ordered Ba0.5Ca0.5F (R-3m); SevenNet-l3i5+D3(BJ) (machine-learned potential); lowest optical phonon at the zone centre (negative if imaginary): 89.38 cm⁻¹
Ag2Mg2Sn2Sr (R-3m); MACE-MPA-0 (machine-learned potential); lowest optical phonon at the zone centre (negative if imaginary): 45.33 cm⁻¹
ordered WS1.4Se0.6 (Cm); PET-OMat-S+D3(BJ) (machine-learned potential); lowest optical phonon at the zone centre (negative if imaginary): 51.96 cm⁻¹
Mg3Sc4Cu (P4/mmm); PBEsol; lowest optical phonon at the zone centre (negative if imaginary): 70.08 cm⁻¹
GaMn2W (P4/mmm); PET-OMat-S (machine-learned potential); lowest optical phonon at the zone centre (negative if imaginary): 118.6 cm⁻¹
Al3Ge2Mg3Pd (P-62m); PBEsol; lowest optical phonon at the zone centre (negative if imaginary): 112.5 cm⁻¹
SrRuZnP (P4/nmm); PET-OMat-S (machine-learned potential); lowest optical phonon at the zone centre (negative if imaginary): 37.51 cm⁻¹
TaMoSe4 (Pmma); rVV10; lowest optical phonon at the zone centre (negative if imaginary): 18.14 cm⁻¹